Mg₇Be₈PbSn₁₆P₃₂ [P4̄, tetragonal] by r2SCANh -> net magnetic moment μ 0.0 μB/atom
Ba₃AuI₅ [P6̄m2, hexagonal] by r2SCAN+rVV10 -> net magnetic moment μ 0.0 μB/atom
TiIrGe [Pnma, orthorhombic] by DFT (r2SCAN) -> net magnetic moment μ 0.0 μB/atom
RbZn₃GaS₅ [C2/c, monoclinic] by r2SCANh -> net magnetic moment μ 0.0 μB/atom
Mg₁₁Ti₃O₁₄ [R3, rhombohedral] by DFT (r2SCAN) -> net magnetic moment μ 0.0 μB/atom
Zr₃Si₂ [P4/mbm, tetragonal] by DFT (r2SCAN) -> net magnetic moment μ 0.0 μB/atom
Cu₂WO₄ [P1̄, triclinic] by r2SCAN+U+rVV10 -> net magnetic moment μ 0.0 μB/atom
Ag5BiF8 [I-4m2] by DFT (r2SCAN) -> net magnetic moment μ 0.0 μB/atom
AlB₃₁N₃₂ [P4̄3m, cubic] by DFT (r2SCAN) -> net magnetic moment μ 0.0 μB/atom
vanadium antimonide [Cmcm, orthorhombic] by DFT (r2SCAN) -> net magnetic moment μ 0.0 μB/atom
LiCuCdSiS4 [I-4] by HSEsol -> net magnetic moment μ 0.0 μB/atom
GaAl₄Se₈ [F4̄3m, cubic] by r2SCAN+rVV10 -> net magnetic moment μ 0.0 μB/atom
SrSn₂Bi [Cmcm, orthorhombic] by r2SCAN+rVV10 -> net magnetic moment μ 0.0 μB/atom
RbBaZrNbO₆ [P4/nmm, tetragonal] by DFT (r2SCAN) -> net magnetic moment μ 0.0 μB/atom
molybdenum trioxide [P4bm, tetragonal] by r2SCAN+U -> net magnetic moment μ 0.0 μB/atom
KBi₇Cu₇RuO₈Se₈ [Pm, monoclinic] by DFT (r2SCAN) -> net magnetic moment μ 0.0 μB/atom